First-principles data

Formula & Symmetry & System & Method & Remark & Result \\
\hline
ZrGa2Al & I-4m2, no. 119 & - & MACE-MPA-0 (machine-learned potential) & - & mean atomic volume 17.2 Å^3/atom \\
Mg6Sn5Bi & C2/m, no. 12 & neutral V_Sn defect (site 1 of 3), 24-atom cell, from the pure elements & PET-MAD-S 1.6 (machine-learned potential) & doubtful: it relaxed to a cell whose proportions differ from the given one's by over 8% & defect formation energy 0.57 eV \\